Calculations on Al(CH₃)₂Cl* dissociation to Al(CH₃)₂* + Cl* on the Al/Ni termination of NiAl(110), Cp-precovered at 3.7 nm⁻² (cell cross-section 1.64 nm^2) with r2SCAN+rVV10//rev-vdW-DF2 (remark: the same calculation in rev-vdW-DF2 missed its lab check on clean surfaces' barriers; only an estimate, as no saddle converged) yield an activation energy from the adsorbed reactant of 1.45 eV and a transition-state level on the energy profile, with the gas-phase reactant as zero of 0.64 eV.
With HSE06-D3(BJ)//r2SCAN+rVV10, we obtain for the ligand transfer F* + SiCl4 → Cl* + SiFCl3, which hands Cl to a top Ga atom (originally bonded to 5 F) on 5-fold site on the GaF₃(01-12) surface (2.01 nm^2 surface supercell) (remark: r2SCAN+rVV10 missed its lab check on barriers; a more strongly bound state lies off this path) an effective activation energy Ea,eff (largest uphill climb from any state to a later one, desorption included) of 0.39 eV.
Calculations on N at an O vacancy near the interface of amorphous Al₂O₃ with ZnO(11-20) (0.5 angstroms inside the ZnO from interface 1) with DFT (r2SCAN) (remark: one site in one model; not checked against measurements) yield a passivation reaction energy Er (products minus reactants) using N₂ molecules as the reference, with the Fermi level halfway between the ZnO band edges of 0.79 eV and an energy of passivation by NH₃ with release of 3/2 H₂ (exothermic if negative), Fermi level at mid-gap of ZnO of 1.78 eV.
Calculations on a Si atom (in SiH3; bonded to 3 H, and to Au of the surface) of the adsorbed product of the step SiH4 → SiH3* + H* on clean Au(111) surface (adsorbate coverage of 0.86 per nm²) with r2SCAN ΔSCF on r2SCAN+rVV10 geometries (remark: its lab check passed, but had no case like this; the real surface's full reconstruction is left out; the product may have lower forms) yield a Si 2p3/2 core-level binding energy (CLBE, Fermi-level reference, aligned to one measured peak) of 99.24 eV.
Calculations on an interstitial Rh atom in β-Si₃N₄ (charge 0, spin 1/2, about C1 symmetry, nucleus: N with 3 Si at 1.74 to 1.76 Å and 1 Rh at 2.43 Å, 2.43 Å from the atom with the most spin) with DD-PBE0 on HSE06 geometries yield a ¹⁴N isotropic hyperfine coupling constant of 3.07 MHz, a ¹⁴N dipolar HFCC A_dip (A∥ = A_iso + 2A_dip) of 1.12 MHz, a ¹⁴N nuclear quadrupole coupling constant of -1.59 MHz and a ∫(ρ↑ − ρ↓) dV over the atom's Voronoi cell of 0.014 electrons.
With DD-RSH-CAM, we obtain for an interstitial Ta atom in rhombohedral Bi₂Te₃ (space group R-3m) (remark: a lower state may be missing; a charge may not be stable; a further charge may be stable; this method missed its lab check) a highest thermodynamically stable charge state of 4 e.
Calculations on a complex of Na on the Mg site and Na on the Mg site in MgO (charge 0, spin 1, about D2h symmetry, nucleus: O with 4 Mg at 2.05 to 2.19 Å and 2 Na at 2.30 Å, with the most spin, mean of 2 alike) with hybrid DFT (HSE06) (remark: HSE06, which gave the structure, may spread the hole too far) yield a p-projected spin magnetization within the atom's PAW sphere of 0.545 electrons.
Calculations on the gas-phase conversion of Sn(CH₃)₂F₂ to Sn(CH₃)F₃ via protonolysis by HF with release of CH₄ with transition-state theory with Eckart tunneling on PW6B95-D3(BJ)//ωB97X-D3(BJ) (remark: the same calculation in ωB97M-V missed its lab check on rates) yield a log₁₀[k∞(100 °C)/(cm³ molec⁻¹ s⁻¹)] of -26.7, a log₁₀[k∞(200 °C)/(cm³ molec⁻¹ s⁻¹)] of -23.8, a log₁₀[k∞(300 °C)/(cm³ molec⁻¹ s⁻¹)] of -21.9 and a log₁₀[k∞(400 °C)/(cm³ molec⁻¹ s⁻¹)] of -20.6.
With transition-state theory on HSE06//r2SCAN+rVV10 with r2SCAN+rVV10's prefactor, we obtain for a single Ag adatom on Si(111), with one F on each top Si atom (remark: the same calculation in r2SCAN+rVV10 missed its lab check on barriers; an idealized termination) a hopping rate per path in the easiest direction at 25 °C of 2.3e+10 s⁻¹ and a hopping rate per path in the easiest direction at 100 °C of 5.3e+10 s⁻¹.
Calculations on Rh migration by the interstitial mechanism in MoN (space group Pnma) (axes b < c < a) with DFT (r2SCAN) yield a Bader charge on Rh in the most stable configuration of 0.12 e, a magnetic moment of Rh in the lowest-energy state of 0 μB, a relaxation volume in the lowest-energy state of 20.3 Å3, a shortest Rh-N distance in the lowest-energy state of 1.91 Å and a shortest Rh-Mo distance in the lowest-energy state of 2.42 Å.
With r2SCAN+rVV10, we obtain for the band of the antisymmetric C-H stretch of CH3 bonded to Si (6 modes per cell) at the reacting site before the step O-SiMe3* + ZnEt2 → O-ZnEt* + SiMe3Et (earlier: SiMe3(NMe2) binds at O-H and loses NMe2 as HNMe2) on hydroxylated α-Al₂O₃(0001) with a bridging OH density of 15.3 nm⁻² (supercell cross-section 1.4 nm²) (remark: not checked against measurements) an IIR per cell (E ⊥ surface) of 32 km/mol.
With r2SCAN on r2SCAN+rVV10 geometries, we obtain for the reaction Si-C + H2S → Si-SH + H-C of one molecule with one Si-C bond in hydrogenated amorphous silicon carbide (SiC:H) with 42% H (modelled as Si40C44H60) (lowest found in a search over such bonds) (remark: barely checked against measurements; the glass is a bond-switching model; probably about 0.2 eV too low, to judge by coupled cluster on molecules) a ΔE‡ (relative to the separated gas molecule and glass) of 1.71 eV.
With DFT (r2SCAN), we obtain for polar Pca2₁ ZrO₂ with cation-site fractions of 6.25% Sr and 12.5% Ta (unstressed, one Zr₂₆Ta₄Sr₂O₆₄ SQS, uniform polarization inversion, polar → tetragonal → reversed polar) (remark: not checked against measurements; the tetragonal structure is distorted) an end-point energy difference of the switching path (final minus initial) at fixed dopant arrangement of -12.9 meV per formula unit and a spontaneous polarization Ps (half the switched charge along c) of 46.8 μC cm⁻².
With hybrid DFT (HSE06), we obtain for Ga on As's site near the interface of pseudomorphic In0.5Ga0.5As on InP(001) (6.7 Å into the In0.5Ga0.5As from interface 1, at a site bonded to 2 Ga + 2 In) (remark: one site in one model) a spin-only total magnetic moment of the supercell, charge state -2 of 0.00 μB, a length of the shortest bond formed by the Ga atom, with Ga, in the -2 charge state of 2.394 Å and an IAO partial charge on Ga (charge state -2) of -0.46 e.
With DLPNO-CCSD(T)/CBS//B3LYP-D4 plus ωB97M-V/SMD solvation, we obtain for aqueous-phase scission of the silicon–nitrogen bond in SiF₃-N(CH₃)SiH₃ (a molecular model for SiCN) by the F⁻ ion (explicit solvation by 3 further H2O, 1 mol dm⁻³ etchant, by an associative mechanism) (remark: this method missed its lab check; no saddle was found, so a constrained structure stands in for it; in ωB97M-V/SMD it lies below a neighboring minimum, so is no barrier from that side) an activation free energy from the separated reactants to the first transition state (Si–F bond formation) at 25 °C of 35.4 kJ/mol.
Calculations on Be on the Nb site in Nb₂N (space group P-31m) (chemical-potential range limited by precipitation of the pure elements or by vacancies forming spontaneously, without other compounds as competing phases) with RPBE on r2SCAN geometries (remark: not checked against measurements) yield a solution energy of Be under Nb-rich conditions, relative to bulk Be of 2.19 eV and a solution energy of Be under N-rich conditions, relative to bulk Be of 0.97 eV.
Calculations on an O atom (bonded to 3 In and 1 Zn; 3.24 Å from the defect) at an O vacancy (charge +2; the missing O was bonded to 1 In and 3 Zn; nearest metals Zn at 2.2 Å, Zn at 2.4 Å, Zn at 2.4 Å, In at 2.6 Å and Zn at 3.1 Å) in amorphous In-Zn mixed oxide with a molar In-to-Zn ratio of 1:3 with DFT (r2SCAN) (remark: not checked against measurements; a learned potential made the glass; without the cell's charged background, about 0.2 eV higher per unit of positive charge; with the core hole its sign may differ) yield an initial-state ΔBE(O 1s) vs. the O mean in the defect-free film of 0.16 eV and an O 1s binding energy shift in the initial-state approximation, relative to the same atom without the defect of 0.12 eV.
Calculations on an ordered monolayer of the amine C6H7N (R-NH2 → RNH2*, R = phenyl) on bare tetragonal SrTiO3(001), SrO-ended (4.95 molecules per square nanometre, with 3 in the computational cell) with optB88-vdW on rev-vdW-DF2 geometries (remark: not checked against measurements; protons moved, so the layer isn't quite the equation's product) yield a SAM formation energy per molecule vs the unfunctionalized surface and gas-phase precursor (negative if exothermic) of -1.21 eV.
Calculations on thermal ALD of Ni2Al3 on Al-terminated Ni2Al3(10-11) from Ni(iPr-dad)2, then AlH3(N(CH3)3) (doses: 10 Pa for 2 s then 100 Pa for 10 s, with 5 s purges, iPr-dad: 1,4-diisopropyl-1,4-diazabutadiene) with a mean-field microkinetic model on optB88-vdW//rev-vdW-DF2 (worse than guessing on published processes) (remark: this model missed its lab check; the precursor already loosens a ligand as it lands; the model has no sink for the precursor's carbon, so any that stays limits growth; the cycles deposit an excess of the co-reactant's metal, with solid AlN favoured; the co-reactant alone keeps depositing its own metal; not yet steady) yield a net growth per cycle of aluminum at a deposition temperature of 100 °C of 2400 atoms/nm² and a net growth per cycle of nickel at a deposition temperature of 100 °C of 0.00 atoms/nm².
With RPBE on r2SCAN geometries, we obtain for vacancy-mediated Al self-diffusion in AlSc (space group Pm-3m) (host-atom diffusion) (remark: not checked against measurements; the whole cell distorts, so it may depend on the cell's size; an upper bound; activation energies built on it missed their lab check) a migration barrier in all three dimensions of 2.39 eV.
Calculations on the reaction Co(OH)* + Cl* → Co vacancy + CoCl(OH)(g) at a top Co atom (originally bonded to 5 Cl) on CoCl₂(10-14) (1.49 nm^2 surface supercell) with ωB97M-V//r2SCAN+rVV10 (remark: not checked against measurements) yield an energy change on desorption of the etch product of 3.63 eV.
Calculations on an O atom (bonded to 3 In; 3.31 Å from the defect) at an O vacancy (charge +2; the missing O was bonded to 1 In and 2 Ga; nearest metals Ga at 2.6 Å, In at 2.7 Å, In at 2.9 Å, Ga at 2.9 Å and Ga at 3.5 Å) in amorphous In-Ga oxide (In:Ga = 2:1) with DFT (r2SCAN) (remark: not checked against measurements; a learned potential made the glass; includes a lasting rearrangement of the glass; without the cell's charged background, about 0.2 eV higher per unit of positive charge; with the core hole its sign may differ) yield an initial-state ΔBE(O 1s) vs. the O mean in the defect-free film of 0.05 eV and an O 1s binding energy shift in the initial-state approximation, relative to the same atom without the defect of -0.15 eV.
With DFT (PBEsol), we obtain for Pb-substituted perovskite CaTiO₃ (1 Pb on Ca sites per 8 formula units) (zero-stress geometry, space group Pm, pseudocubic a ≤ b ≤ c, one domain, T = 0 K, clamped lattice) (remark: the same calculation in r2SCAN+rVV10 missed its lab check; the perovskite cell's tilts and polarity may come from its cation order; the cell is polar, so this may be a frozen ferroelectric's response; r2SCAN+rVV10 overestimates undoped CaTiO3's permittivity) a lowest principal static k-value of 149, a middle principal value of the diagonalised static permittivity tensor of 241 and an ε_static (largest eigenvalue) of 470.
With HISS, we obtain for dangling bond on a Si atom bonded to three Si, with added OH, near the interface of Al₂O₃ on Si(001) (0.6 Å from the bottom Al₂O₃/Si(001) interface (interface 2), on the Si side) (remark: one site in one model; the site was built around H, so may be tight; a lower structure may be missing; its depth differs with its charge; not checked against measurements) an energy released on binding a free OH radical (positive if bound), charge 0 throughout of 4.89 eV, an E_bind (> 0 for bound) with respect to free OH•, EF at VBM(Si) of 4.76 eV, an energy to remove the bound OH as a free radical, with EF at mid-gap of Si of 4.89 eV and an energy to remove the bound OH as a free radical, with EF at the CBM of Si of 4.59 eV.